Calculated properties

| compound | system | functional | result |
|---|---|---|---|
| insertion reaction GeH4 + SiHCl → GeH3SiH2Cl in the gas phase | - | ωB97X-D3(BJ) | Ge-H distance (broken bond, in the product) 3.22 Å; Ge-H Mayer bond order (broken bond, in the product) 0.00; Ge-Si distance (new bond in the product) 2.36 Å; Ge-Si Mayer bond order (new bond in the product) 0.96; Si-H distance (new bond in the product) 1.48 Å; Si-H Mayer bond order (new bond in the product) 0.95 |
| the transition state of the gas-phase ligand exchange GeH4 + TiCl4 → GeH3Cl + TiHCl3 | singlet path | ωB97X-D3(BJ) | Ge-H distance (breaking bond) 1.79 Å; Ge-H Mayer bond order (breaking bond) 0.34; Ti-Cl distance (breaking bond) 2.40 Å; Ti-Cl Mayer bond order (breaking bond) 0.71; Ge-Cl distance (forming bond) 2.47 Å; Ge-Cl Mayer bond order (forming bond) 0.47 |
| transition state in the aqueous oxidation of the Ge-H bond of Ge(GeH3)2(OH)-H (a cluster model of germanium) by HO2⁻ | 3 further explicit waters, etchant at 1 mol/L, one-step oxidation; at this point: Ge-O forms, H-O forms, Ge-H breaks, O-O breaks and H transfer | B3LYP-D4/C-PCM | Ge-H distance (bond to the leaving group) 1.639 Å; magnitude of the imaginary frequency 805 cm-1; Ge-O distance (forming bond) 2.052 Å; angle between the forming bond and the bond to the leaving group 50 degrees |